Simulation summary

Q: What does RPBE//rev-vdW-DF2 give for SiClI3(ads) → SiI3(ads) + Cl(ads) on Si-terminated RhSi(011) (MnP type, axes b < a < c) (remark: the path may rise further; only an estimate, as no saddle converged; a reactant or product has no intact minimum; the reactant is unbound in this method, so this means little)?
A: The energy barrier for the surface reaction from the adsorbed initial state is 0.03 eV.

Task: estimate the LC-ωPBE-D3(BJ)/SMD//B3LYP-D4 result for the H3O⁺-promoted hydrolysis of the Si–N bond of the Si3N4 model cluster Si(NH2)3-NHSiF3 in water (3 added explicit waters, c(etchant) = 1 mol/L, along the associative path) (remark: this method missed its lab check; probably overstates the barrier, as another protonated group would leave first; ωB97M-V's Si-N barriers are far below those from measured etch rates).
Answer: activation free energy at 25 °C (largest rise from the reactants or any earlier minimum) 115.7 kJ mol⁻¹ and log10 of the Eyring rate constant per bond (s⁻¹) at 25 °C and 1 M etchant -7.5

Task: estimate the ωB97M-V//PBE0-D3(BJ) result for the gas-phase reaction In(NiPr2)3 → InH(NiPr2)2 + iPrN=CMe2 (remark: not checked against measurements).
Answer: enthalpy of activation at 298 K (one step) 130.4 kJ mol⁻¹, one-step activation free energy at 298 K and 1 bar 135 kJ mol⁻¹, one-step activation free energy at 500 K and 1 bar 137 kJ mol⁻¹ and one-step activation free energy at 700 K and 1 bar 138 kJ mol⁻¹

Q: What does HSE06 ΔSCF on r2SCAN+rVV10 geometries give for a surface Al atom (bonded to 3 O and H; 0.2 Å above the adsorbate-free surface's top heavy atom) beside reacted SiHMe3 (split into C2H7Si (on Al and O) and CH3 (on Al)) on pristine (0001) facet of α-phase Al2O3 (0.73 nm⁻² coverage) (remark: its lab check passed, but had no case like this; its calibration, in a metal, may not carry over; other products may be lower)?
A: The binding energy Eb of the aluminum 2p3/2 level with respect to the vacuum level of the surface without adsorbates (calibrated to one measured line) is 78.70 eV.

Q: What does r2SCAN on HSE06 geometries give for the Al–Zn complex (Al_Ga–Zn_Ga) in InGaZnO4 (indium gallium zinc oxide) (P2/m, #10) (Ga and Zn ordered in rows, charge 0, spin 1/2, about Cs symmetry, nucleus: In with 6 O at 2.15 to 2.23 Å, 4.42 Å from the atom with the most spin, mean of 2 alike)?
A: The ∫(ρ↑ − ρ↓) dV over the atom's Voronoi cell is 0.000 electrons.

Q: What does scalar-relativistic LDA give for the silver–iridium neutral-atom pair in isolation (state: lowest found, energy reference: free atoms) (remark: not checked against measurements; lacks spin-orbit coupling, which matters here)?
A: The interaction energy ΔE_int at 1.1 Å is 164.7 eV, the interaction energy ΔE_int at 1.2 Å is 104.5 eV, the interaction energy ΔE_int at 1.3 Å is 66.05 eV, the interaction energy ΔE_int at 1.4 Å is 41.33 eV, the interaction energy ΔE_int at 1.5 Å is 25.42 eV and the interaction energy ΔE_int at 1.6 Å is 15.17 eV.

Task: estimate the r2SCAN+rVV10 result for the band of the rock of CH3 bonded to C (the 2nd highest in wavenumber of 4 such; 3 modes per cell) at the reacting site after the step Ge-H* + Hf(NEtMe)4 → Ge-Hf(NEtMe)3* + HNEtMe on H-passivated Ge(100)-2×1 surface made up of H–Ge–Ge–H dimers (1.3 nm² supercell) (remark: the product may have lower forms).
Answer: minimum harmonic wavenumber among the band's modes 897 cm-1 and ν̃_harm of the band's highest-wavenumber component 907 cm-1

Task: estimate the r2SCAN meta-GGA result for an O atom (bonded to 2 In and 1 Ga; 3.07 Å from the defect) at interstitial H (charge -1; as a hydroxyl; nearest metals In at 2.6 Å, In at 2.7 Å, In at 3.0 Å, In at 3.0 Å and In at 3.1 Å) in amorphous indium gallium zinc oxide with an atomic ratio of In:Ga:Zn = 3:1:2 (remark: such values missed their lab check; a learned potential made the glass; the structure isn't a minimum in HSE06; it may ionize in a larger cell; metals trap two of the electrons, and in HSE06 such forms are almost never as stable as charge +1; includes a lasting rearrangement of the glass).
Answer: NQCC C_Q for ¹⁷O 5.93 MHz and EFG asymmetry parameter η 0.17

Task: estimate the HSE06 hybrid DFT result for a vacant O site with NH introduced, near the interface of amorphous HfO2 on amorphous In2O3 (distance from interface 1 into the amorphous HfO2: 1.0 Å) (remark: one site in one model; the passivant doesn't stay bonded at the defect; its depth differs with its charge; this method missed its lab check).
Answer: (+4/+3) charge transition level above the VBM of amorphous In2O3 1.30 eV and (+3/+1) charge transition level above the VBM of amorphous In2O3 1.54 eV

Q: What does HSE06 hybrid DFT give for In on Si's site in 4H-SiC (P63mc) (in its lowest form at each charge) (remark: not checked against measurements)?
A: The CTL (0/-1) referenced to the valence band edge, cell volume changed hydrostatically by -1.5% is 0.489 eV, the CTL (0/-1) referenced to the valence band edge, cell volume changed hydrostatically by +1.5% is 0.473 eV, the (0/-1) charge transition level above the VBM at -2% biaxial strain in the (001) plane is 0.497 eV, the (0/-1) charge transition level above the VBM at +2% biaxial strain in the (001) plane is 0.327 eV, the thermodynamic transition level (0/-1) relative to the valence band maximum, uniaxial stress along [100] giving -1% strain, energetically preferred orientation is 0.467 eV and the thermodynamic transition level (0/-1) relative to the valence band maximum, uniaxial stress along [100] giving +1% strain, energetically preferred orientation is 0.470 eV.

Q: What does ωB97X-D3(BJ) give for gaseous BH2CH2CH3?
A: The dipole moment μ is 0.69 D.

Q: What does r2SCAN meta-GGA give for LiNbO3 (R3c) (LiNbO3-type structure, in compression along [2-1-10], other stresses relaxed)?
A: The separation of the niobium–oxygen neighbours most extended by the load at 10% applied compressive strain is 2.332 Å, the separation of the niobium–oxygen neighbours most extended by the load at 12% applied compressive strain is 2.386 Å, the separation of the niobium–oxygen neighbours most extended by the load at 14% applied compressive strain is 2.467 Å and the separation of the niobium–oxygen neighbours most extended by the load at 16% applied compressive strain is 2.575 Å.